Simulation summary

When the gas-phase dissociation ZrCpCl → ZrCl + Cp is calculated with B2GP-PLYP-D3(BJ)//ωB97X-D3(BJ) (remark: not checked against measurements; a ground state's spin is unsure), the bond strength (BDE, 0 K) is 5.21 eV.
When the MoCl3 + I channel of gas-phase MoCl3I dissociation is calculated with ωB97M-V//ωB97X-D3(BJ) (remark: not checked against measurements), the bond strength (BDE, 0 K) is 1.91 eV.
We ran CCSD(T)//ωB97X-D3(BJ) on the gas-phase dissociation CMe → C + CH3 (remark: not checked against measurements) and found that its bond strength (BDE, 0 K) is 3.62 eV.
We ran ωB97M-V//ωB97X-D3(BJ) on the gas-phase dissociation Zr(iPr)(OMe)3 → Zr(OMe)3 + iPr (remark: not checked against measurements) and found that its bond strength (BDE, 0 K) is 2.66 eV.
We ran PBE0-D3(BJ)//ωB97X-D3(BJ) on the loss of one B atom from B(CO) to give CO in the gas phase (remark: not checked against measurements) and found that its bond strength (BDE, 0 K) is 1.63 eV.
When the removal of NiPr2 from gaseous GeCl3(NiPr2) to leave GeCl3 is calculated with B2GP-PLYP-D3(BJ)//ωB97X-D3(BJ) (remark: not checked against measurements), the bond strength (BDE, 0 K) is 3.14 eV.
We ran r2SCAN-D4//ωB97X-D3(BJ) on the WCl2 + F channel of gas-phase WFCl2 dissociation (remark: not checked against measurements; a ground state's spin is unsure) and found that its bond strength (BDE, 0 K) is 5.81 eV.
We ran PBE0-D3(BJ)//ωB97X-D3(BJ) on the gas-phase dissociation Ni(OMe) → Ni + OCH3 (remark: not checked against measurements) and found that its bond strength (BDE, 0 K) is 2.56 eV.
When the TaClBr + Cl channel of gas-phase TaCl2Br dissociation is calculated with r2SCAN-D4//ωB97X-D3(BJ) (remark: not checked against measurements; a ground state's spin is unsure), the bond strength (BDE, 0 K) is 4.81 eV.
When the NNN + H channel of gas-phase HN3 dissociation (parent molecule: hydrazoic acid) is calculated with CCSD(T)//ωB97X-D3(BJ) (remark: not checked against measurements), the bond strength (BDE, 0 K) is 3.80 eV.
When the gas-phase dissociation Hf(SiH3)(OMe)3 → Hf(OMe)3 + SiH3 is calculated with PBE0-D3(BJ)//ωB97X-D3(BJ) (remark: not checked against measurements), the bond strength (BDE, 0 K) is 2.85 eV.
We ran B2GP-PLYP-D3(BJ)//ωB97X-D3(BJ) on the gas-phase dissociation ZnMeCl → ZnMe + Cl (remark: not checked against measurements) and found that its bond strength (BDE, 0 K) is 4.62 eV.
We ran ωB97M-V//ωB97X-D3(BJ) on the gas-phase dissociation RhHCl2 → RhCl2 + H (remark: not checked against measurements; a ground state's spin is unsure) and found that its bond strength (BDE, 0 K) is 2.24 eV.
We ran ωB97M-V//ωB97X-D3(BJ) on the gas-phase dissociation Al(iPr)Cl → AlCl + iPr (remark: not checked against measurements) and found that its bond strength (BDE, 0 K) is 0.91 eV.
When the gas-phase dissociation Hf(MeCp)2Me(OMe) → Hf(MeCp)2(OMe) + CH3 is calculated with PBE0-D3(BJ)//ωB97X-D3(BJ) (remark: not checked against measurements), the bond strength (BDE, 0 K) is 2.69 eV.
When the loss of one Rh atom from Rh(OH) to give OH in the gas phase is calculated with PBE0-D3(BJ)//ωB97X-D3(BJ) (remark: not checked against measurements; a ground state's spin is unsure; an atom's spin-orbit lowering may be too small), the bond strength (BDE, 0 K) is 2.92 eV.
We ran PBE0-D3(BJ)//ωB97X-D3(BJ) on the SnHI2 + H channel of gas-phase SnH2I2 dissociation (remark: not checked against measurements) and found that its bond strength (BDE, 0 K) is 2.76 eV.
We ran PBE0-D3(BJ)//ωB97X-D3(BJ) on the BF(OH) + F channel of gas-phase BF2(OH) dissociation (remark: not checked against measurements) and found that its bond strength (BDE, 0 K) is 7.06 eV.
When the TaF2(NH2) + F channel of gas-phase TaF3(NH2) dissociation is calculated with ωB97M-V//ωB97X-D3(BJ) (remark: not checked against measurements), the bond strength (BDE, 0 K) is 5.73 eV.
When the gas-phase dissociation PhNMe2 → C7H8N (SMILES C[N]c1ccccc1) + CH3 (parent molecule: N,N-dimethylaniline) is calculated with PBE0-D3(BJ)//ωB97X-D3(BJ) (remark: not checked against measurements), the bond strength (BDE, 0 K) is 2.90 eV.
We ran r2SCAN-D4//ωB97X-D3(BJ) on the Se(SH) + Cl channel of gas-phase SeCl(SH) dissociation (remark: not checked against measurements) and found that its bond strength (BDE, 0 K) is 2.40 eV.
We ran r2SCAN-D4//ωB97X-D3(BJ) on the gas-phase dissociation SiHClBr2 → SiHClBr + Br (remark: not checked against measurements) and found that its bond strength (BDE, 0 K) is 3.83 eV.
When the CClI + H channel of gas-phase CHClI dissociation is calculated with ωB97M-V//ωB97X-D3(BJ) (remark: not checked against measurements), the bond strength (BDE, 0 K) is 3.79 eV.
When the gas-phase dissociation CuCp(OH2) → CuCp + H2O is calculated with PBE0-D3(BJ)//ωB97X-D3(BJ) (remark: not checked against measurements), the bond strength (BDE, 0 K) is 0.85 eV.
When the RhHF + F channel of gas-phase RhHF2 dissociation is calculated with r2SCAN-D4//ωB97X-D3(BJ) (remark: not checked against measurements), the bond strength (BDE, 0 K) is 4.30 eV.
When the gas-phase dissociation AsH2Me → AsH2 + CH3 is calculated with B2GP-PLYP-D3(BJ)//ωB97X-D3(BJ) (remark: not checked against measurements), the bond strength (BDE, 0 K) is 2.58 eV.
When homolytic Ca–allyl bond cleavage in gas-phase Ca(allyl) is calculated with B2GP-PLYP-D3(BJ)//ωB97X-D3(BJ) (remark: not checked against measurements), the bond strength (BDE, 0 K) is 1.47 eV.
When the gas-phase dissociation AlEtCl → AlEt + Cl is calculated with ωB97M-V//ωB97X-D3(BJ) (remark: not checked against measurements), the bond strength (BDE, 0 K) is 3.57 eV.
We ran ωB97M-V//ωB97X-D3(BJ) on the Hf(OH)2 + O channel of gas-phase HfO(OH)2 dissociation (remark: not checked against measurements) and found that its bond strength (BDE, 0 K) is 6.78 eV.
We ran CCSD(T)//ωB97X-D3(BJ) on the gas-phase dissociation BBr3(CO) → BBr3 + CO (remark: not checked against measurements) and found that its bond strength (BDE, 0 K) is -0.01 eV.
We ran ωB97M-V//ωB97X-D3(BJ) on the gas-phase dissociation MoO2Br → MoOBr + O (remark: not checked against measurements) and found that its bond strength (BDE, 0 K) is 6.04 eV.
We ran ωB97M-V//ωB97X-D3(BJ) on the gas-phase dissociation MoCpCl → MoCp + Cl (remark: not checked against measurements) and found that its bond strength (BDE, 0 K) is 5.31 eV.